zinc on the hafnium site near the interface of a-HfO2 on a-In3GaZn2O8, 0.1 Å into the amorphous In3GaZn2O8 from interface 1, at a site bonded to 6 O
functional: TASK
remark: one site in one model; a metastable level in HSE06; the glass itself may hold the carrier; the same calculation in HSE06 missed its lab check
transition level above valence band of amorphous In3GaZn2O8 (-1/-2): 0.12 eV